Simulation summary

Ta in place of one W atom 3.1 Å below the W(100) surface was studied in rev-vdW-DF2 (remark: this method missed its lab check on pure metals), where its substitution energy (Ta taken from solid Ta, W returned to solid W) equals -0.43 eV and its segregation energy (from the like site 4.6 Å deep, negative if this site is favored) equals -0.17 eV.

Within BEEF-vdW on rescaled rev-vdW-DF2 geometries, one silicon atom incorporated at the niobium lattice site 4.1 Å below the NbSi2 (10-12) surface terminated by silicon (remark: the same calculation in rev-vdW-DF2 missed its lab check on pure metals) is found to have a substitution energy (Si taken from solid Si, Nb returned to solid Nb) of 4.10 eV.

Within RPBE on rescaled rev-vdW-DF2 geometries, Ta_Al in Al3Sc(111) (Al/Sc-terminated, site depth 4.9 Å) (remark: the same calculation in rev-vdW-DF2 missed its lab check on pure metals) is found to have a substitution energy (Ta taken from solid Ta, Al returned to solid Al) of 1.30 eV.

Mg in place of one Si atom 6.1 Å below the Si-terminated CoSi2(111) surface was studied in rev-vdW-DF2 (remark: this method missed its lab check on pure metals; the thin clean slab is slightly more stable with its upper planes slid), where its substitution energy (Mg taken from solid Mg, Si returned to solid Si) equals 1.17 eV.

Within r2SCAN+rVV10 on rescaled rev-vdW-DF2 geometries, the Mg_Mo defect 4.6 Å below the Mo(100) surface (remark: the same calculation in rev-vdW-DF2 missed its lab check on pure metals; run without spin, though it may be magnetic) is found to have a substitution energy (Mg taken from solid Mg, Mo returned to solid Mo) of 1.35 eV.

Within BEEF-vdW on rescaled rev-vdW-DF2 geometries, In in place of one Cu atom 5.4 Å below the Cu(100) surface (remark: the same calculation in rev-vdW-DF2 missed its lab check on pure metals) is found to have a substitution energy (In taken from gaseous InH3 minus 3/2 H2, Cu returned to solid Cu) of -1.69 eV.

Within r2SCAN+rVV10 on rescaled rev-vdW-DF2 geometries, Cu in place of one Mo atom 2.4 Å below the Si-terminated hexagonal MoSi2(10-11) surface (remark: the same calculation in rev-vdW-DF2 missed its lab check on pure metals) is found to have a substitution energy (Cu taken from solid Cu, Mo returned to solid Mo) of 2.26 eV and a segregation energy (from the like site 4.6 Å deep, negative if this site is favored) of -0.73 eV.

the Al-terminated Al3Ta(110) surface with one Al atom at 1.1 Å depth replaced by Ag was studied in BEEF-vdW on rescaled rev-vdW-DF2 geometries (remark: the same calculation in rev-vdW-DF2 missed its lab check on pure metals), where its substitution energy (Ag taken from solid Ag, Al returned to solid Al) equals 1.18 eV and its segregation energy (from the like site 4.0 Å deep, negative if this site is favored) equals -0.30 eV.